Simulation summary

Calculations on orthorhombic O4SiW in Pmm2 (Pmm2 ordered phase, 40% dissimilar pairs) with r2SCAN (remark: doubtful) yield an energy relative to the I41md order of -21.16 meV/atom.
Calculations on IrAlO4 in Cmmm with RPA@r²SCAN yield an energy relative to the I41md order of 43.91 meV/atom.
With r2SCAN, we obtain for GeSnC in P2/c an energy relative to the I41md order of -112.0 meV/atom.
Calculations on orthorhombic O4SnZr in Pmm2 with LAK (remark: doubtful: it includes the strain energy of another functional's geometry) yield an energy relative to the I41md order of -10.96 meV/atom.
With BEEF-vdW, we obtain for tetragonal IrO4Ti in P-42_1m (remark: doubtful: it includes the strain energy of another functional's geometry) an energy relative to the I41md order of -8.972 meV/atom.